Simulation summary

the reaction Mo((CH3)3CN)2Cl2(g) + 2/3 BH3(g) → Mo(s) + 2 CH3C(CH2)CH3(g) + 2/3 BCl3(g) + 2 H2(g) + N2(g) was studied in r2SCAN+rVV10//rev-vdW-DF2 (remark: this method missed its lab check, putting depositions too far uphill), where its ΔE_el for the reaction equals 1.56 eV, its reaction free energy ΔG(T = 200 °C, p_i = 1 bar for each gas) equals -1.61 eV, its reaction free energy ΔG(T = 300 °C, p_i = 1 bar for each gas) equals -2.17 eV and its reaction free energy ΔG(T = 400 °C, p_i = 1 bar for each gas) equals -2.73 eV. the reaction Rh(CH2CHCH2)3(g) + 9 (CH3)2NNH2(g) → Rh(s) + 9 CH3NCH2(g) + 9 HCN(g) + 33/2 H2(g) was studied in RPBE//rev-vdW-DF2 (remark: this method missed its lab check, putting depositions too far uphill), where its ΔE_el for the reaction equals 11.97 eV, its reaction free energy ΔG(T = 200 °C, p_i = 1 bar for each gas) equals -9.44 eV, its reaction free energy ΔG(T = 300 °C, p_i = 1 bar for each gas) equals -12.94 eV and its reaction free energy ΔG(T = 400 °C, p_i = 1 bar for each gas) equals -16.49 eV. Within r2SCAN+rVV10//rev-vdW-DF2, the reaction Sc(MeCp)3(g) + 3 [Al(CH3)2Cl]2(g) → Al3Sc(s) + 3 Al(CH3)Cl2(g) + 9/2 cyclo[C(CH2)CHCHCHCH](g) + 21/2 H2(g) (remark: this method missed its lab check, putting depositions too far uphill) is found to have a ΔE_el for the reaction of 17.68 eV, a reaction free energy ΔG(T = 200 °C, p_i = 1 bar for each gas) of 7.36 eV, a reaction free energy ΔG(T = 300 °C, p_i = 1 bar for each gas) of 5.65 eV and a reaction free energy ΔG(T = 400 °C, p_i = 1 bar for each gas) of 3.93 eV. Within RPBE//rev-vdW-DF2, the reaction 1/3 Ru3(CO)12(g) + 2 O2(g) → Ru(s) + 4 CO2(g) (remark: this method missed its lab check, putting depositions too far uphill) is found to have a ΔE_el for the reaction of -9.50 eV, a reaction free energy ΔG(T = 200 °C, p_i = 1 bar for each gas) of -10.24 eV, a reaction free energy ΔG(T = 300 °C, p_i = 1 bar for each gas) of -10.40 eV and a reaction free energy ΔG(T = 400 °C, p_i = 1 bar for each gas) of -10.57 eV. the reaction Ni(CH2CHCH2)Cp(g) + 2 SiH3Cl(g) → NiSi(s) + 8/5 CpH(g) + SiCl2(g) + 16/5 H2(g) was studied in r2SCAN+rVV10//rev-vdW-DF2 (remark: this method missed its lab check, putting depositions too far uphill), where its ΔE_el for the reaction equals 0.43 eV, its reaction free energy ΔG(T = 200 °C, p_i = 1 bar for each gas) equals -1.37 eV, its reaction free energy ΔG(T = 300 °C, p_i = 1 bar for each gas) equals -1.70 eV and its reaction free energy ΔG(T = 400 °C, p_i = 1 bar for each gas) equals -2.03 eV. WO2Cl2(g) + 10 SiH3Cl(g) → WSi2(s) + 6 SiCl2(g) + 2 SiO(g) + 15 H2(g) was studied in RPBE//rev-vdW-DF2 (remark: this method missed its lab check, putting depositions too far uphill), where its ΔE_el for the reaction equals 9.11 eV, its reaction free energy ΔG(T = 200 °C, p_i = 1 bar for each gas) equals 1.34 eV, its reaction free energy ΔG(T = 300 °C, p_i = 1 bar for each gas) equals -0.10 eV and its reaction free energy ΔG(T = 400 °C, p_i = 1 bar for each gas) equals -1.56 eV. Within r2SCAN+rVV10//rev-vdW-DF2, the reaction TaCp(CO)4(g) + 2 SiH3N(CH3)2(g) → TaSi2(s) + 2 CH3NCH2(g) + 5/3 CH3CCH(g) + 4 CO(g) + 19/6 H2(g) (remark: this method missed its lab check, putting depositions too far uphill) is found to have a ΔE_el for the reaction of 7.78 eV, a reaction free energy ΔG(T = 200 °C, p_i = 1 bar for each gas) of 1.88 eV, a reaction free energy ΔG(T = 300 °C, p_i = 1 bar for each gas) of 0.79 eV and a reaction free energy ΔG(T = 400 °C, p_i = 1 bar for each gas) of -0.31 eV. Within RPBE//rev-vdW-DF2, the reaction Co(acac)3(g) + 2/3 Si3H8(g) → CoSi2(s) + 2 CH3CCH(g) + 3 CH2CO(g) + 3 CO(g) + 37/6 H2(g) (acac: acetylacetonate) (remark: this method missed its lab check, putting depositions too far uphill) is found to have a ΔE_el for the reaction of 9.41 eV, a reaction free energy ΔG(T = 200 °C, p_i = 1 bar for each gas) of -0.95 eV, a reaction free energy ΔG(T = 300 °C, p_i = 1 bar for each gas) of -2.78 eV and a reaction free energy ΔG(T = 400 °C, p_i = 1 bar for each gas) of -4.61 eV.